Computed values

Task: estimate the HSE06 on r2SCAN+rVV10 geometries result for a free-standing Hf0.5Zr0.5O2 slab (parent phase: tetragonal P42/nmc, orientation: (110), cation layers: 5) (Miller indices referred to a 3.6 × 3.6 × 5.2 Å cell, alternating Hf and Zr planes, clean surface) (remark: not checked against measurements; the film left that phase as it relaxed, and what it became depends on the search; the k-mesh can miss a band edge).
Answer: IP (surface with the higher vacuum level) 8.18 eV, lower of the two faces' vacuum levels minus the valence band edge energy 8.09 eV, electron affinity (E_vac − EC), higher-E_vac face 3.03 eV, electron affinity of the surface with the lower vacuum level 2.95 eV and calculated VBM–CBM gap (counting any surface states) 5.15 eV

Task: estimate the one-shot HSE06 on r2SCAN+rVV10 orbitals and geometries result for an unsupported 8-cation-layer (101) slab cleaved from ferroelectric o-ZrO2 (Pca21) (polar along c, both faces bare) (remark: this method missed its lab check; it may have no barrier to the lower form; only metastable; the k-mesh can miss a band edge).
Answer: ionisation energy from the bulk band edge (polarisation's positive face) 6.69 eV and ionization energy (IE) from the bulk VBM at the face with negative polarization charge 8.37 eV

Task: estimate the r2SCAN+rVV10 result for a freestanding HfO2 membrane with (010) faces and 6 cation layers, derived from the antipolar orthorhombic Pbca polymorph (indexed to lattice parameters 10.0, 5.2 and 5.0 Å, clean slab with relaxed in-plane lattice vectors, areas of the bulk-truncated slab) (remark: not checked against measurements; the k-mesh can miss a band edge).
Answer: mean IE of the two faces 8.28 eV, mean electron affinity of the two faces 4.30 eV and calculated VBM–CBM gap (counting any surface states) 3.98 eV